Simulation summary

MACE-MPA-0 (machine-learned potential) predicts that TiCo2Al5 (I4/mmm) (remark: without LO-TO splitting) has a highest zone-center phonon frequency of 362 cm⁻¹.

r²SCAN predicts that Pb3CdS2Se2 (R3m) has a volume of 26.3 Å³ per atom.

PBEsol predicts that Ag2AlGaO4 (P2/m) has a formation energy of -1.65 eV per atom.

HSE06 gives Cs2AgAuCl5F (Fmm2) a computed smallest direct gap of 2.127 eV.

EAM (force field) gives Ti2Al3Co3 (R-3m) a lowest optical phonon at the zone centre (negative if imaginary) of 81.60 cm⁻¹.

HSE06 gives Co6Al5Ga3 (Pm) (Pm ordering, 58% unlike pairs) a computed band gap of 0.00 eV.

PBEsol gives TlInAl2Po4 (P4/mcc) a volume of 31.1 Å³ per atom.

r²SCAN predicts that Magnéli phase V9O17 has a spin polarisation near the Fermi level of 99.74 %.

HISS predicts that Hf5C4Se (R-3m) has a density of states within about 0.2 eV of the Fermi level of 0.358 states/eV per atom.

SevenNet-l3i5+D3(BJ) (machine-learned potential) gives Zn3Bi2S2Cl8 (C2/m) a formation energy of -0.98 eV per atom.

evGW@r²SCAN predicts that AlB4N3P2 (R3m) has a computed smallest direct gap of 2.789 eV and a median energy of the optical transitions of 9.197 eV.

PBEsol gives MnRh7 (Fm-3m) a volume of 13.4 Å³ per atom.

r²SCAN gives B3AlP3As (Pmm2) a computed band gap of 0.24 eV.

PBEsol gives HfTiVN4 (Cmc21) a lowest optical phonon at the zone centre (negative if imaginary) of 83.54 cm⁻¹.

MS0 predicts that MnIrCoGe (F-43m) has a volume of 12.8 Å³ per atom.

PBEsol predicts that K2BaCd2S4 (C2/m) (remark: doubtful) has a hole mass (harmonic mean over directions) of 1.054 m_e.